Computed values

1. initially bare Mo(100), then modified (added F: 5.1 per nm²), recoil ejection of Mo from the surface, kick along the outward normal to the Mo atom, which has 9 Mo-Mo and 1 Mo-F bonds to the surface and lies 1.48 Å below the highest atom, 0.79 nm² cell at 0 K, one trajectory after a recoil of 7.082 eV: r2SCAN molecular dynamics height of the Mo atom above its initial position at 178.55 fs 3.51 angstrom, height of the Mo atom above its initial position at 230.73 fs 4.01 angstrom